Simulation summary

HSE06 hybrid DFT run on 4H-SiC (space group P63mc), Cd on C's site, on the 2b site with 4 Si neighbours at a mean 1.88 Å (remark: the host's gap may be too narrow) finished: (4+/3+) charge transition level above the VBM = 0.48 eV, (4+/3+) charge transition level below the CBM = 2.66 eV, (3+/2+) charge transition level above the VBM = 1.01 eV, (3+/2+) charge transition level below the CBM = 2.13 eV, (2+/+) charge transition level above the VBM = 1.42 eV, (2+/+) charge transition level below the CBM = 1.72 eV
r2SCAN on r2SCAN+rVV10 geometries run on amorphous Si3N4 with 4.3 NH2 and 4.3 NH per nm², Cl atom (bonded to Cl; accepting an H bond from N) of intact adsorbed Cl2, coverage 0.86 per nm² (remark: one small patch, and a learned potential made the glass; the surface is metastable, as it has a lower form) finished: atoms-in-molecules (AIM) charge on Cl in the ground state = -0.39 e
RPBE//r2SCAN+rVV10 run on rutile SnO2(110) fluorinated to a coverage of 9.3 F atoms/nm², ligand transfer F* + AlCl(CH3)2 → CH3* + AlFCl(CH3), which hands CH3 to a top Sn atom (originally bonded to 5 O and 1 F), surface area of 1.29 nm² per cell (remark: not checked against measurements; other bonds change too; sensitive to the slab's thickness) finished: ΔE (separated reactants → separated products) = -1.29 eV, E(adsorbed products) − E(separated reactants) = -0.98 eV, product desorption energy = -0.31 eV
PBEsol + defect scattering theory run on tetragonal MoSi2 (space group I4/mmm), molybdenum-site nickel (remark: not checked against measurements; only the initial slope, as a whole at.% may add far less) finished: direction-averaged residual resistivity per atomic percent in the dilute limit = 88.6 μΩ cm per at.%
LAK on r2SCAN geometries run on amorphous InGaZnO_x (In/Ga/Zn molar ratio 1/2/1), O atom (bonded to 2 Ga and 1 Zn; 3.82 Å from the defect) at interstitial H (charge +1; as a hydroxyl; nearest metals Ga at 2.4 Å, In at 2.6 Å, In at 2.7 Å, In at 2.9 Å and In at 3.0 Å) (remark: such values missed their lab check; a learned potential made the glass) finished: ¹⁷O quadrupole coupling constant (C_Q) = 4.94 MHz
ωB97X-D3(BJ) run on vapor-phase SiF2 insertion into a bond of Al(CH3)3 producing Al(SiF2CH3)(CH3)2 finished: Hirshfeld atomic charge q(Al) in the product = 0.51 e, Hirshfeld atomic charge q(Si) in the product = 0.34 e
RPBE-D3//r2SCAN+rVV10 run on SiCl4 adsorbed on hydroxylated monoclinic ZrO2(-111), with 4.5 bridging OH per nm², coverage 0.75 per nm², intact (remark: not checked against measurements; partly dissociated, with a bond stretched by over 18%; a bond of the surface opens) finished: adsorption energy, negative when adsorption is favourable = -1.59 eV
rev-vdW-DF2//r2SCAN+rVV10 run on LiF(100) surface, reaction Li(OCH3)* → Li vacancy + Li(OCH3)(g) at a top Li atom (originally bonded to 5 F), surface area of 1.18 nm² per cell (remark: not checked against measurements) finished: etch product desorption energy = 3.47 eV